DFT results

| formula | functional | remark | result |
|---|---|---|---|
| IrTa/HfO$_2$ | r2SCAN | a learned potential made the glass | Φ$_m$ of the separated electrode 4.110 eV; unrelaxed work of separation 3.532 J m-2 |
| crystalline Ta3NbC4 on amorphous ZrO2 | r2SCAN | a learned potential made the glass | Φ$_m$ of the separated electrode 3.544 eV; unrelaxed work of separation 2.287 J m-2 |
| crystalline Pd3Ru on amorphous Al2O3 with 4.5 O/nm² between them | r2SCAN | a learned potential made the glass | Φ$_m$ of the separated electrode 6.066 eV; unrelaxed work of separation 1.832 J m-2 |
| crystalline ScWN$_2$/Al$_2$O$_3$, interfacial oxygen 2 nm⁻² | r2SCAN | a learned potential made the glass | Φ$_m$ of the separated electrode 4.554 eV; unrelaxed work of separation 3.567 J m-2 |
| MoSr/Al$_2$O$_3$ | r2SCAN | a learned potential made the glass | Φ$_m$ of the separated electrode 2.543 eV; unrelaxed work of separation 2.089 J m-2 |
| crystalline Nb$_3$AlN$_4$/HfO$_2$, interfacial oxygen 7 nm⁻² | r2SCAN | a learned potential made the glass | Φ$_m$ of the separated electrode 5.969 eV |
| Co$_3$Ti/HfO$_2$ | r2SCAN | a learned potential made the glass | Φ$_m$ of the separated electrode 3.942 eV; unrelaxed work of separation 2.918 J m-2 |
| CoPd/Al$_2$O$_3$ | r2SCAN | a learned potential made the glass | Φ$_m$ of the separated electrode 4.733 eV; unrelaxed work of separation 1.203 J m-2 |
| largely disordered Y$_3$Rh/ZrO$_2$, interfacial oxygen 7 nm⁻² | r2SCAN | a learned potential made the glass | Φ$_m$ of the separated electrode 3.120 eV |
| Fe$_3$W/Al$_2$O$_3$ | r2SCAN | a learned potential made the glass | Φ$_m$ of the separated electrode 4.109 eV; unrelaxed work of separation 2.012 J m-2 |
| crystalline ScWN$_2$/HfO$_2$, interfacial oxygen 4.5 nm⁻² | r2SCAN | a learned potential made the glass | Φ$_m$ of the separated electrode 4.953 eV |
| crystalline MoYC2 on amorphous Al2O3 with 4.5 O/nm² between them | r2SCAN | a learned potential made the glass | Φ$_m$ of the separated electrode 3.642 eV |